Computed values

V_O + 2F near the Al2O3/4H-SiC(0001) interface, a-Al2O3, 0.8 Å from interface 1 with the Si-terminated (0001) face of 4H-SiC
functional: DFT-HSE06
remark: one site in one model; includes a wider rearrangement of the stack; not checked against measurements
−ΔE for the capture of 2 free F atoms, with q = 0 before and after capture: 10.74 eV
binding energy (positive if bound) relative to 2 free F atoms (Fermi level at mid-gap of 4H-SiC): 10.74 eV
binding energy (positive if bound) relative to 2 free F atoms (Fermi level at the CBM of 4H-SiC): 10.74 eV

orthorhombic Ni2Si (Pnma, orthorhombic), Ge_Si
functional: DFT-r2SCAN
remark: not checked against measurements
solution energy of Ge relative to bulk Ge and bulk Si: 0.87 eV

atomic I adsorbed on Ru(0001) precovered with 1.3 PhEt per nm², 1.59 nm² cell, PhEt: ethylbenzene
functional: rev-vdW-DF2
remark: this method missed its lab check on clean surfaces; the clean surface's cell may differ in width
ΔE_ads relative to the clean surface (positive = weaker adsorption): 0.16 eV

orthorhombic HfO2 (Pca21, orthorhombic), Zr_Hf-O_i pair, charge -1, spin 1/2, about C1 symmetry, nucleus: Hf with 7 O at 2.05 to 2.22 Å, 2.07 Å from the atom with the most spin
functional: DD-PBE0 on HSE06 geometries
remark: this charge is never the stable one; the electron may be partly the host's own
site spin magnetisation (Voronoi-cell integration): -0.009 electrons

Ge-O bond-breaking step in the wet etch of GeF3-OSi(OH)3 (cluster model of Ge silicate) by aqueous HF with H3O⁺, 3 extra explicit H2O, [preassociated etchant] = 1 M, associative mechanism
functional: ωB97M-V/SMD//B3LYP-D4
remark: this method missed its lab check; no saddle was found, so a constrained structure stands in for it
electronic energy of TS1 (Ge–F bond formation and H transfer) relative to the separated reactants: -45.6 kJ/mol

hexagonal HfB2 (P6/mmm, hexagonal), iridium diffusion via vacancies, replacing hafnium, with a hafnium-site vacancy as its partner
functional: PBEsol on r2SCAN geometries
remark: not checked against measurements; activation energies built on it missed their lab check
activation energy for migration within the (001) plane: 5.30 eV
upper bound on the migration barrier for three-dimensional diffusion: 8.63 eV
E_saddle,max (solute hops) − E_min (solute–vacancy pair): 2.95 eV

reaction RhCp(CO)2* → Rh(cyclo[CCHCHCHCH])(CO)2* + H* on Rh(211) precovered with 1.7 (Cp) per nm², in-plane cell area 1.78 nm²
functional: harmonic transition-state theory on RPBE//rev-vdW-DF2
remark: the layer rearranges into a higher form than its reference, and a lower one may exist; the search may have missed a lower arrangement of the layer; the barrier may be too low, as DFT didn't follow the whole path; DFT didn't follow the whole path; the saddle is mainly another motion than the bond's breaking; may be too fast, as any rise to the separated fragments isn't counted
log10 of the reactive uptake coefficient at 300 °C, excluding site blocking by the layer: -0.7

OH-terminated α-cristobalite SiO2(101) with 4.9 single Si-OH groups per nm², band of the O-H stretch of OH bonded to Si (one mode per cell) at the reacting site before the step Zr-O-H* + HfCl4 → Zr-O-HfCl3* + HCl (earlier: ZrCl4 binds at O-H and loses Cl as HCl, then H2O replaces the grafted group's Cl with OH, releasing HCl (three times)), in-plane cell area of 1.6 nm²
functional: r2SCAN+rVV10
remark: such values missed their lab check in r2SCAN+rVV10
harmonic wavenumber: 3796 cm-1
anharmonic vibrational frequency in the Morse approximation: 3609 cm-1
harmonic frequency of the deuterated isotopologue (D replacing H): 2764 cm-1

Mg/Hf co-substituted wurtzite AlN with cation-site fractions of 16.7% Mg and 16.7% Hf, (0001) film with ε_xx = ε_yy = 0% in the film plane, one Al32Mg8Hf8N48 SQS supercell, all dipoles reversed together via the layered hexagonal structure
functional: r2SCAN+rVV10
V_TS per cation: 20.45 Å^3
c/a (TS): 1.394
calculated VBM–CBM gap (at the transition state): 1.22 eV

amorphous Ga-Zn oxide (Ga:Zn = 2:1), Ga atom (with a share of the trapped electrons; neighbours O at 1.84, 1.92 and 1.99 Å; nearest metal Ga at 2.52 Å; 3.95 Å from the defect) at interstitial H (charge -1; as a hydroxyl; nearest metals Ga at 2.4 Å, Ga at 2.5 Å, Ga at 2.6 Å, Ga at 2.8 Å and Zn at 3.0 Å)
functional: LAK on r2SCAN geometries
remark: such values missed their lab check; a learned potential made the glass; metals trap two of the electrons; includes a lasting rearrangement of the glass
nuclear quadrupole coupling constant C_Q of ⁷¹Ga: -31.0 MHz
η_Q: 0.70

trigonal V2N (P-31m, trigonal), titanium diffusion via vacancies, replacing vanadium, with a vanadium-site vacancy as its partner
functional: DFT-r2SCAN
remark: not checked against measurements
impurity–vacancy binding energy (positive if attractive): 0.01 eV

otherwise H-passivated (110) surface of Ge, band of the Ge-H stretch of GeH bonded to three Ge (2 modes per cell) beside the reacting site before the step BH3(g) → BH2* + H* (at two bonded surface atoms (bare Ge and bare Ge)), in-plane cell area of 1.4 nm²
functional: r2SCAN+rVV10
avg. bond length (stretching bonds): 1.547 Å
bond-projected interatomic force constant in Cartesian coordinates: 14.5 eV/Å²

substrate-free Hf0.5Zr0.5O2 film 6 cation layers thick, cut parallel to the (100) plane of the antipolar Pbca crystal, indexed using lattice parameters 10.0, 5.2 and 5.1 Å, alternating planes of hafnium and zirconium, uptake of 2 HF per 27 Å² cell on each face
functional: r2SCAN+rVV10
remark: not checked against measurements; the bare film is only metastable
adsorption energy per HF relative to the bare film (negative if favorable): -2.532 eV

a-GaZnO (Ga:Zn = 1:2), O atom (bonded to 3 Ga; 2.31 Å from the defect) at an O vacancy (charge 0; the missing O was bonded to 2 Ga and 1 Zn; nearest metals Zn at 1.5 Å, Ga at 1.9 Å, Ga at 2.4 Å, Ga at 2.9 Å and Zn at 3.2 Å)
functional: DFT-r2SCAN
remark: such values missed their lab check; a learned potential made the glass; includes a lasting rearrangement of the glass
C_Q (e²qQ/h) of ¹⁷O: 5.52 MHz
η_Q: 0.05

Si (Fd-3m), interstitial Au at the perfect 60° dislocation, Burgers vector 1/2⟨110⟩, line along ⟨110⟩, glide plane (111), core structure: glide set, with a 5/7 ring and its core atoms paired along the line, one defect per 15.4 Å of line
functional: HSE06 on r2SCAN geometries
remark: the same calculation in r2SCAN missed its lab check
defect–dislocation interaction energy, attraction counted as positive, Fermi energy 0.23 eV above the valence band edge: 1.88 eV
defect–dislocation interaction energy, attraction counted as positive, Fermi energy 0.73 eV above the valence band edge: 2.14 eV

gaseous Mo(BCl2NC(CH3)3)((CH3)3CN)Cl3
functional: ωB97X-D3(BJ)
net dipole moment: 4.03 D

oxygen vacancy with incorporated sulfur near the interface between amorphous HfO2 and the amorphous In2O3 beneath it, a-In2O3 side of interface 1, d = 6.5 Å
functional: DFT-HSE06
remark: one site in one model; the glass itself may hold the carrier; this method missed its lab check
Fermi level above the amorphous In2O3 VBM at which charge states +2 and 0 have equal formation energy: 1.47 eV

zircon-type ZrSiO4, Al_Si-Al_Si pair, charge -1, spin 1/2, about Cs symmetry, nucleus: Al with 4 O at 1.70 to 1.81 Å, part of the defect, 1.81 Å from the atom with the most spin
functional: r2SCAN on HSE06 geometries
remark: this charge is never the stable one; the sign means little, as η is near 1
aluminum-27 nuclear quadrupole coupling eQV_zz/h: 11.6 MHz

non-crystalline Al3O3N, one Ne atom, at one cell's bottleneck, in a ring of 6 Al, 3 N and 3 O atoms, centred 1.12 Å from the nearest atom of the undisturbed glass, closest contact Ne to Al 2.12 Å
functional: r2SCAN+rVV10
remark: a learned potential made the glass; bonds of the glass change; the top is approximate, as no saddle converged
hop length d over the migration barrier: 2.8 Å
max. net displacement of a matrix atom in the diffusion jump: 0.6 Å
single-hop migration barrier from the shallower site (coarser settings): 0.22 eV
single-jump E_a from the more stable side (coarser settings): 1.23 eV

a-InZnO (In:Zn = 5:1), O atom (bonded to 3 In; 3.00 Å from the defect) at an O vacancy holding one H (charge -1; as H on metal; the missing O was bonded to 3 In; nearest metals In at 1.8 Å, In at 2.1 Å, In at 2.4 Å, In at 3.4 Å and In at 3.6 Å)
functional: HSE06 on r2SCAN geometries
remark: such values missed their lab check; a learned potential made the glass; it may ionize in a larger cell; metals trap two of the electrons, and in HSE06 such forms are almost never as stable as charge +1
C_Q (e²qQ/h) of ¹⁷O: 5.14 MHz

[Y(C2HO4)(H2O)6]2+ cation in aqueous media, square antiprismatic, singlet, ligand bound by 2 carboxyl O, protonated at carboxyl O; ligand, in any protonation state: oxalate
functional: B3LYP-D4/C-PCM with no outer waters
maximum harmonic frequency ω_max: 3836 cm-1

AlN, Hf_Al-Si_Al pair, charge 0, C1 symmetry, local vibrational mode: the only one, mostly of atoms other than the defect's Si, in a phonon gap
functional: DFT-r2SCAN
mode kinetic energy fraction on N at 1.82 Å from the defect's Si: 0.17
fraction of the mode's kinetic energy on an N atom 1.83 Å from the defect's Si (larger fraction of 2 such atoms): 0.12
mode kinetic energy fraction on N at 2.11 Å from the defect's Si: 0.09
fractional contribution of the defect's silicon atom to the kinetic energy of the mode: 0.07
kinetic energy distribution (KED) fraction for the more weakly contributing of 2 N atoms located 1.83 Å from the defect Si: 0.04

In on Hf's site near the interface of amorphous HfO2 on amorphous In3GaZn2O8, 2.1 Å into the amorphous HfO2 from interface 2, at a site bonded to 7 O
functional: DFT-HSE06
remark: one site in one model; a metastable level; involves a charge at which the stack's own anions bond to each other; this method missed its lab check; includes rebonding
ΔQ between the relaxed geometries of charge states +1 and 0: 7.7 amu^½ Å

atomic H adlayer on the stepped Ir(211) surface, H areal density 15.1 atoms nm⁻²
functional: BEEF-vdW on rescaled rev-vdW-DF2 geometries
remark: the same calculation in rev-vdW-DF2 missed its lab check on pure metals
mean adsorption energy per H atom relative to gaseous ½ H2, negative if exothermic: -0.38 eV